Calculated properties

* Ga2BaSiO6 [C2/c, monoclinic]: DFT-r2SCAN average atomic basin volume of barium from Bader analysis 23.8 Å3, average atomic basin volume of gallium from Bader analysis 9.8 Å3, average atomic basin volume of silicon from Bader analysis 2.8 Å3, average atomic basin volume of oxygen from Bader analysis 16.8 Å3
* Ga2La6N [C2/m, monoclinic]: DFT-r2SCAN average atomic basin volume of lanthanum from Bader analysis 27.4 Å3, average atomic basin volume of gallium from Bader analysis 38.3 Å3, average atomic basin volume of nitrogen from Bader analysis 13.5 Å3
* InZn4Pt3Sr2 [P-4m2, tetragonal]: DFT-r2SCAN average atomic basin volume of strontium from Bader analysis 18.3 Å3, average atomic basin volume of platinum from Bader analysis 27.4 Å3, average atomic basin volume of zinc from Bader analysis 15.6 Å3, average atomic basin volume of indium from Bader analysis 21.7 Å3
* GaY2S [Cmcm, orthorhombic]: DFT-r2SCAN average atomic basin volume of yttrium from Bader analysis 16.7 Å3, average atomic basin volume of gallium from Bader analysis 28.0 Å3, average atomic basin volume of sulfur from Bader analysis 28.6 Å3
* VNpI6 [P-31m, trigonal]: r²SCAN+U+rVV10 average atomic basin volume of neptunium from Bader analysis 21.1 Å3, average atomic basin volume of vanadium from Bader analysis 12.9 Å3, average atomic basin volume of iodine from Bader analysis 47.5 Å3
* In2AgY3 [P4/mmm, tetragonal]: DFT-r2SCAN average atomic basin volume of yttrium from Bader analysis 18.0 Å3, average atomic basin volume of silver from Bader analysis 30.1 Å3, average atomic basin volume of indium from Bader analysis 35.0 Å3
* CuRhHf2 [P4/mmm, tetragonal]: DFT-r2SCAN average atomic basin volume of hafnium from Bader analysis 14.2 Å3, average atomic basin volume of rhodium from Bader analysis 22.4 Å3, average atomic basin volume of copper from Bader analysis 17.2 Å3
* Zr3As [P4_2/n, tetragonal]: DFT-r2SCAN average atomic basin volume of zirconium from Bader analysis 19.5 Å3, average atomic basin volume of arsenic from Bader analysis 24.7 Å3
* Ba3CaTa2O9 [P-3m1]: DFT-r2SCAN average atomic basin volume of barium from Bader analysis 22.7 Å3, average atomic basin volume of calcium from Bader analysis 10.7 Å3, average atomic basin volume of tantalum from Bader analysis 9.0 Å3, average atomic basin volume of oxygen from Bader analysis 13.8 Å3
* Zr5Ga3O [P63/mcm]: DFT-r2SCAN average atomic basin volume of zirconium from Bader analysis 15.7 Å3, average atomic basin volume of gallium from Bader analysis 23.5 Å3, average atomic basin volume of oxygen from Bader analysis 11.3 Å3
* InScCu2O4 [P-3m1, trigonal]: DFT-r2SCAN average atomic basin volume of copper from Bader analysis 16.8 Å3, average atomic basin volume of scandium from Bader analysis 8.6 Å3, average atomic basin volume of indium from Bader analysis 11.5 Å3, average atomic basin volume of oxygen from Bader analysis 13.0 Å3
* K2AuHF6 [P-1, triclinic]: DFT-r2SCAN average atomic basin volume of potassium from Bader analysis 19.7 Å3, average atomic basin volume of gold from Bader analysis 18.7 Å3, average atomic basin volume of hydrogen from Bader analysis 0.9 Å3, average atomic basin volume of fluorine from Bader analysis 16.9 Å3
* Fr2BiF6 [P-3m1]: DFT-r2SCAN average atomic basin volume of francium from Bader analysis 38.5 Å3, average atomic basin volume of bismuth from Bader analysis 14.7 Å3, average atomic basin volume of fluorine from Bader analysis 17.1 Å3
* CuLaTeSe [P2_1/c, monoclinic]: r²SCAN+rVV10 average atomic basin volume of lanthanum from Bader analysis 21.6 Å3, average atomic basin volume of copper from Bader analysis 14.9 Å3, average atomic basin volume of tellurium from Bader analysis 33.9 Å3, average atomic basin volume of selenium from Bader analysis 28.4 Å3
* PdSr4 [Pm-3m, cubic]: DFT-r2SCAN average atomic basin volume of strontium from Bader analysis 42.2 Å3, average atomic basin volume of palladium from Bader analysis 58.9 Å3
* W2As3 [P2_1/m, monoclinic]: DFT-r2SCAN average atomic basin volume of tungsten from Bader analysis 15.1 Å3, average atomic basin volume of arsenic from Bader analysis 20.1 Å3